| Crystal | Space group | System | Theory | Remark | Result |
|---|---|---|---|---|---|
| ZrTaCoSi2 | I-4m2 | (001) in-plane biaxial strain of -3% | PET-OMat-S (machine-learned potential) | - | strain-induced change in total energy 28.86 meV/atom; average in-plane stress (tensile positive) -9.952 GPa |
| Sr2GaMnO5F | Pmmm | shear strain of +1.5% between the [100] and [001] directions | r2SCAN | not the ground state | highest spin magnetic moment among all atomic sites 2.444 μ_B |